First-principles data

## Al/Rh-terminated RhAl(110) with adsorbed Rh(C2H4)(PF3)2
rev-vdW-DF2 results
minimum bond length from adsorbed-species rhodium to surface aluminum: 2.49 Å
shortest adsorbate-surface Rh-Rh bond length: 2.96 Å
minimum bond length from adsorbed-species phosphorus to surface rhodium: 2.92 Å
longest Rh-C bond length in the adsorbate: 2.31 Å
internal C-C bond length of the adsorbate: 1.39 Å
longest Rh-P bond length in the adsorbate: 2.23 Å